Simulation summary

HSE12 run on Ti3TeSe [Cmcm] finished: calculated band gap = 0.00 eV
rVV10 run on molybdenum tin sulfide MoSn2S6 [R-3] finished: formation enthalpy = -0.54 eV/atom
PET-OMat-S+D3(BJ) (machine-learned potential) run on magnesium aluminum telluride MgAl2Te4 [R-3m] finished: bulk elastic modulus = 27 GPa
DFT-LDA run on intermetallic IrGaAl2 [Cmcm] finished: mean atomic volume = 14.9 Å^3/atom
HSE06 hybrid DFT run on sodium neodymium selenide NaNdSe2 [R-3m] finished: total magnetic moment per atom = 0.75 μ_B/atom
HSE06 hybrid DFT run on W2SiGe3 [Amm2] finished: mean atomic volume = 14.5 Å^3/atom
AFQMC run on GaPSSe3 [P1] finished: energy of cohesion = 3.271 eV/atom
r2SCAN meta-GGA run on intermetallic KSrPdAg [Amm2] finished: calculated band gap = 0.00 eV
DFT (PBEsol) run on magnesium cadmium beryllium telluride MgCd2Be2Te5 [I-4m2], shear strain of +1.12% between the [001] and [110] directions finished: elastic strain energy = 0.239 meV/atom, σ_shear = 0.238 GPa
DFT (PBEsol) run on CdZn2STe2 [I-4m2], under uniaxial strain of -3% in the [001] direction (remark: without LO-TO splitting) finished: highest Γ-point phonon frequency = 251 cm⁻¹
TASK run on lithium silver selenide LiAgSe [F-43m] finished: calculated band gap = 1.23 eV
MACE-MPA-0 (machine-learned potential) run on β-tellurium trioxide, biaxial ε∥ = -1.5%, (11-20) plane finished: elastic strain energy = 5.090 meV/atom, average of the two in-plane principal stresses (tension taken as positive) = -4.567 GPa
DFT (PBEsol) run on MgCdHg2S4 [Pm] finished: bulk elastic modulus = 59 GPa
AM05 run on Ba2SrCa [Cmmm] finished: N(E) within ~0.2 eV of EF = 0.948 states/eV per atom, unscreened plasma energy averaged over polarisation directions = 2.621 eV, direction-averaged resistivity scaling figure of merit (ρ0λ) = 28.57 10⁻¹⁶ Ω m²
rVV10 run on Sn3PtS4Se2Te2 [P1] (remark: without LO-TO splitting) finished: highest Γ-point phonon frequency = 271 cm⁻¹
DFT (PBEsol) run on intermetallic SrPt5 [P6/mmm] finished: bulk resistivity at room temperature = 16.1 μΩ cm
DFT (PBEsol) run on yttrium scandium indium nitride YScIn2N4 [R-3m] finished: c13 = 98.31 GPa, c33 = 328.8 GPa, c44 = 75.88 GPa, Poisson's ratio from the Hill-averaged bulk and shear moduli = 0.278, polycrystalline longitudinal sound velocity = 6.704 km s⁻¹, transverse acoustic velocity vT in polycrystalline form = 3.719 km s⁻¹
PBEsol+DMFT run on TaNbCN [R3m] finished: maximum dynamically screened moment of a d shell in the paramagnetic state = 0.046 μ_B, largest equal-time local magnetic moment of any d shell = 1.639 μ_B, quasiparticle mass enhancement = 1.048
r2SCAN meta-GGA run on CdLuAsS [R3m] finished: formation enthalpy = -1.02 eV/atom
DFT (PBEsol) run on SrHN [I4mm] finished: mean atomic volume = 14.0 Å^3/atom
r2SCAN+rVV10 run on titanium tungsten carbide TiW2C2 [Immm], using the TiNb2C2 cell parameters finished: N(E) within ~0.2 eV of EF = 0.449 states/eV per atom
MACE-MPA-0 (machine-learned potential) run on lutetium niobium oxide Lu6NbO12 [R-3] finished: c44 = 65.96 GPa, Poisson's ratio from the Hill-averaged bulk and shear moduli = 0.310, polycrystalline longitudinal sound velocity = 5.170 km s⁻¹, transverse acoustic velocity vT in polycrystalline form = 2.711 km s⁻¹, elastic-constant Debye temperature TD = 385.2 K
r2SCAN meta-GGA run on Ba2Au2SnSbGe4 [Amm2] finished: formation enthalpy = -0.48 eV/atom
HSE06 hybrid DFT run on In4GaAs2Sb3 [R3m] finished: formation enthalpy = -0.26 eV/atom
DFT (PBEsol) run on diiron silicide [P-3m1], biaxial ε∥ = +0.5%, (0001) plane finished: total magnetic moment per atom = 0.67 μ_B/atom
r2SCAN+D3(BJ) run on TeSe2 [R-3m] finished: volumetric mass density = 5.664 g/cc, average nearest-neighbour interatomic distance = 2.814 Å, lattice parameter along the a axis = 3.935 Å, length of lattice vector c = 18.73 Å, d_min(Te–any atom) = 2.814 Å
OFR2 run on intermetallic Zr3AuZn2 [P4/mmm] finished: N(E) within ~0.2 eV of EF = 0.708 states/eV per atom
r2SCAN meta-GGA run on bismuth molybdenum nitride BiMoN3 [Pmc21], using the YMoN3 cell parameters finished: lowest optical phonon frequency at Γ (imaginary shown as negative) = 40.71 cm⁻¹
HSEsol run on hafnium zirconium molybdenum nitride HfZrMoN2 [R3m] finished: calculated band gap = 0.00 eV
DFT (PBEsol) run on intermetallic Mo4Al [I4/m] finished: bulk resistivity at room temperature = 25.8 μΩ cm
B3LYP+SOC run on Ge4SSeTe2 [R-3m] finished: mean atomic volume = 25.6 Å^3/atom
LAK run on intermetallic SrTiPt [P4/nmm] finished: formation enthalpy = -0.76 eV/atom